Calculated properties

Q: What does r2SCAN give for K6Mo4O21U2 [P-1]?
A: The mean Bader basin volume (K) is 20.3 Å³, the mean Bader basin volume (U) is 14.4 Å³, the mean Bader basin volume (Mo) is 11.3 Å³ and the mean Bader basin volume (O) is 18.3 Å³.